{"formula": "Y₂Co₅Ge₄", "sg": "Fmmm", "xc": "r2SCAN meta-GGA", "average Y Bader charge [e]": 1.73, "average Co Bader charge [e]": -0.37, "average Ge Bader charge [e]": -0.40}
{"formula": "HfRhPtIn", "sg": "I4̄m2", "xc": "r2SCAN meta-GGA", "average Hf Bader charge [e]": 1.76, "average Rh Bader charge [e]": -0.87, "average Pt Bader charge [e]": -1.35, "average In Bader charge [e]": 0.46}